Simulation summary

crystal  space group  case  theory  result
ordered Ta0.5Nb0.5B  Amm2  +0.75% shear strain between [001] and [100]  PBEsol  DOS within ~0.2 eV of EF 0.222 states/eV per atom; mean magnitude of the group velocity on the Fermi surface 6.091 10⁵ m/s; strain-induced change in total energy 0.414 meV/atom; shearing stress 1.579 GPa
HfSi3Ti2V2  Pm  -  PBE+SOC  DOS within ~0.2 eV of EF 0.815 states/eV per atom
Ti2MoN3  P-3m1  at 20 GPa  SCAN  DOS within ~0.2 eV of EF 0.461 states/eV per atom
HfIr2NiSi4  Pm  +0.8% biaxial strain in the (010) plane  PBE  DOS within ~0.2 eV of EF 0.520 states/eV per atom; strain-induced change in total energy 1.186 meV/atom; average in-plane stress (σxx + σyy)/2 (tensile > 0) 1.619 GPa
CuMn2NiSb2  R3m  -  PBE  DOS within ~0.2 eV of EF 0.330 states/eV per atom; degree of spin polarisation around EF 8.93 %; maximum spin magnetic moment on a single atom 4.543 μ_B
FNNb  Cmmm  -  LDA  DOS within ~0.2 eV of EF 0.527 states/eV per atom
rock salt CV  Fm-3m  +2% biaxial strain in the (001) plane, other dimensions held  LDA (VWN)  DOS within ~0.2 eV of EF 0.601 states/eV per atom; mean magnitude of the group velocity on the Fermi surface 4.450 10⁵ m/s
GaGeSbTe4  I-4m2  -  PBE  DOS within ~0.2 eV of EF 0.585 states/eV per atom
MnNiP2  P-3m1  -  PBE  DOS within ~0.2 eV of EF 0.504 states/eV per atom; degree of spin polarisation around EF -2.45 %; maximum spin magnetic moment on a single atom 1.994 μ_B
ordered GaSbP0.5As1.5  Cm  on the lattice of Ga2Al2PAs3  PBEsol  DOS within ~0.2 eV of EF 0.319 states/eV per atom
TiVO4  I-4m2  +1.5% biaxial strain in the (110) plane  PBEsol  DOS within ~0.2 eV of EF 0.531 states/eV per atom; degree of spin polarisation around EF 90.82 %; maximum spin magnetic moment on a single atom 0.927 μ_B; strain-induced change in total energy 2.872 meV/atom; average in-plane stress (σxx + σyy)/2 (tensile > 0) 2.962 GPa
ordered W0.5Mo0.5O2  I-4m2  at 5 GPa  rSCAN  DOS within ~0.2 eV of EF 0.295 states/eV per atom